Computed values

formula & symmetry & method & remark & direct absorption edge (α = 1 μm⁻¹) [eV] & calculated absorption threshold measured from the band-gap energy [eV] & direct absorption edge (α = 10 μm⁻¹) [eV] & direct absorption coefficient at 589 nm [per μm] & ideal PCE at 0.5 μm absorber thickness (direct transitions only) [%] \\
\hline
NaSmS$_2$ & R$\bar{3}$m & r2SCAN shifted to the HSE06 gap & 4f levels left out & 3.85 & 0.74 & 3.89 & 0.00 & 0.1 \\
C$_{16}$H$_{20}$N$_{10}$O$_4$S$_2$Zn & P$\bar{1}$ & r2SCAN+rVV10 shifted to the HSE06 gap & - & 3.67 & 0.00 & 3.70 & 0.00 & 0.7 \\
Ba$_2$LaTaO$_6$ & C2/m & r2SCAN shifted to the HSE06 gap & - & 5.40 & 0.29 & 5.95 & 0.00 & 0.0 \\
C$_{11}$H$_{20}$N$_2$O$_2$ & Pc & r2SCAN+rVV10 shifted to the HSE06 gap & - & 6.03 & 0.01 & 6.21 & 0.00 & 0.0 \\
Sc(O$_2$)(PO$_4$) & P2$_1$/c & r2SCAN shifted to the HSE06 gap & - & 4.57 & 0.04 & 4.77 & 0.00 & 0.0 \\
RbLuS$_2$ & R$\bar{3}$m & r2SCAN+rVV10 shifted to the HSE06 gap & - & 4.12 & 0.90 & 4.16 & 0.00 & 0.0 \\
Gd(OH)Se & P21/m & r2SCAN shifted to the HSE06 gap & - & 3.85 & 0.72 & 4.18 & 0.00 & 0.1 \\
RbNaMgP$_2$O$_7$ & Pna2$_1$ & r2SCAN shifted to the HSE06 gap & - & 7.67 & 1.49 & 8.49 & 0.00 & 0.0 \\
H$_2$O & C222$_1$ & r2SCAN+rVV10 shifted to the HSE06 gap & - & 7.69 & 0.79 & 8.14 & 0.00 & 0.0 \\
BaB$_2$Se$_4$ & I4/m & r2SCAN shifted to the HSE06 gap & - & 3.27 & 0.11 & 3.68 & 0.00 & 2.3 \\
KTl$_2$VCl$_5$ & Immm & r2SCAN+U+rVV10 shifted to the HSE06 gap & - & 3.52 & 0.12 & 5.52 & 0.00 & 1.2 \\
ordered Cs$_{1.5}$K$_{0.5}$CrO$_4$ & P$\bar{3}$m1 & r2SCAN shifted to the HSE06 gap & - & 4.58 & 0.04 & 4.70 & 0.00 & 0.0 \\
TbErNCl3 & C2/m & r2SCAN+rVV10 shifted to the HSE06 gap & 4f levels left out & 3.93 & 0.85 & 4.66 & 0.00 & 0.1 \\
Ba3CeMn2O9 & P-3m1 & r2SCAN+U shifted to the HSE06 gap & - & 3.04 & 0.06 & 3.13 & 0.00 & 4.3 \\
Li$_3$BP$_2$O$_8$ & P$\bar{1}$ & r2SCAN shifted to the HSE06 gap & - & 8.96 & 0.69 & 9.77 & 0.00 & 0.0 \\
Cs$_4$HCl$_2$F & P2/m & r2SCAN+rVV10 shifted to the HSE06 gap & - & 4.60 & 0.14 & 5.11 & 0.00 & 0.0 \\